Compound & Symmetry & System & Functional & Highest spin magnetic moment among all atomic sites [μ_B] & Energy relative to the ferromagnetically initialized state [meV per Cr atom] \\
\hline
CuInCr4Se8 & F-43m & spins up-up-down-down & DFT-PBEsol & 2.786 & 32.25 \\